Computed values

tetragonal PbTiO3 (P4mm), interstitial Na, in the growth that favours it most, with chemical potentials relative to the elements of -1.66 eV for Na
functional: r²SCAN with HSE06 band edges + a hydrogenic model with r²SCAN's band mass
remark: a lower state may be missing; not checked against measurements
energy of formation for net charge 0 with the electron chemical potential at the VBM: 3.62 eV

amorphous In-Ga-Zn-O (In:Ga:Zn = 5:1:6), metal atom (of those within 4 Å) whose 1s level changes most at an O vacancy (charge +2)
functional: r²SCAN ΔSCF
remark: not checked against measurements; a learned potential made the glass; some sites include a lasting rearrangement of the glass
1σ spread of the Zn 2p core-level binding-energy shift over 8 sites where that atom is Zn: 0.39 eV

α-quartz SiO2 (P3221), C on Si's site next to a vacancy of O, charge +2, atom: O with 1 C at 1.29 Å and 1 Si at 1.73 Å, 1.3 Å from the defect
functional: r²SCAN ΔSCF
remark: such values missed their lab check; an unsure alignment
ΔEB(O 1s) relative to the perfect crystal: 3.61 eV
initial-state term of ΔEB(O 1s) (defective minus perfect crystal): 3.70 eV

cubic gallium arsenide, substitutional B on the As site (BAs), ground-state structure at each charge state q
functional: HSE06
relaxation volume in charge state 0: -18.3 Å3
rate of change of formation energy with (001) in-plane biaxial tensile strain at charge 0: 95 meV/%
lowest slope of formation energy vs. tensile strain among defect orientations, uniaxial stress along [110], charge 0: 6 meV/%
strain derivative of the defect formation energy for uniaxial stress along [110] (tensile strain positive), charge state 0, maximum over defect orientations: 87 meV/%

gaseous C6H5Br, name: bromobenzene
functional: ωB97M-V//ωB97X-D3(BJ)
Br 4p component of the MO hosting the attached electron after geometry relaxation of the anion: 47 %
C 2p component of the MO hosting the attached electron after geometry relaxation of the anion: 37 %
C 2s component of the MO hosting the attached electron after geometry relaxation of the anion: 10 %
r_rms (added-electron orbital, anion at its optimized geometry): 2.0 Å

free-standing (101) slab of polar orthorhombic (Pca21) HfO2 with 8 cation layers, polarization along c, 1 Cl⁻ adsorbed on the positive surface and 1 H⁺ on the negative surface per 36 Å² cell
functional: r²SCAN+rVV10
remark: not checked against measurements
surface energy per unit area (mean of both faces, relative to the crystal and free HCl at 0 K): 1.47 J m⁻²
energy with respect to the bulk monoclinic (P21/c) phase and isolated HCl at 0 K: 461.0 meV per cation
E_rel of the parent crystal (reference: bulk monoclinic P21/c): 44.8 meV per cation
reaction energy relative to the bare film per pair of charges added to the surfaces, with uptake of HCl (negative if favorable): -4.107 eV

dissociation of surface-bound cyclo[CH(CH2CH3)CH2CH2CH2CH2] into cyclo[C(CH2CH3)CH2CH2CH2CH2]* and H* on RuAl(100) terminated by Al
functional: RPBE//rev-vdW-DF2
remark: not checked against measurements
ΔE of reaction with adsorbates at infinite separation: 0.47 eV

intermediate in the aqueous oxidation of the Si-Si bond of SiF3-Si(SiH3)3 (a cluster model of silicon) by HO2⁻, 3 further explicit waters, etchant at 1 mol/L, multistep oxidation; at this point: adduct
functional: B3LYP-D4/C-PCM
Si–Si(leaving group) distance: 2.367 Å
new Si–O bond length: 1.767 Å
angle between the newly formed bond and the leaving-group bond: 85 °